DFT results

r2SCAN+rVV10 gives BaBiO$_{2}$I (C2/m) a calculated band gap E$_{g}$ of 3.69 eV. HSEsol predicts that CuAlSi$_{2}$N$_{4}$ (I-4) has a calculated band gap E$_{g}$ of 3.52 eV. HSE06 predicts that tetragonal CsAuBr3 perovskite (#139) has a calculated band gap E$_{g}$ of 0.74 eV. As measured, CsAuBr3 (I4/mmm) has a band gap of 1.6 eV. HSE06 gives CoMnFe$_{2}$O$_{6}$ (R3) a calculated band gap E$_{g}$ of 2.23 eV. r2SCAN+D4 predicts that BTeOF$_{7}$ (P-1) has a calculated band gap E$_{g}$ of 5.14 eV. r2SCAN gives NaTaO$_{2}$ (P6$_{3}$/mmc) a calculated band gap E$_{g}$ of 1.83 eV. DD-r2SCANH with spin-orbit coupling predicts that NaBaBi (P-62m) has a calculated band gap E$_{g}$ of 0.86 eV. HSE06 predicts that LiCoO2 (P-1) has a calculated band gap E$_{g}$ of 2.73 eV. HSE06 gives Tl$_{2}$HgSe$_{4}$ (I-4) a calculated band gap E$_{g}$ of 0.57 eV. HSE06 gives LiTaF6 (Fm-3m) a calculated band gap E$_{g}$ of 8.55 eV. r2SCAN gives SnTa2MoS6 (P6322) a calculated band gap E$_{g}$ of 0.66 eV. PBE predicts that VPt (P4/mmm) has a calculated band gap E$_{g}$ of 0.00 eV.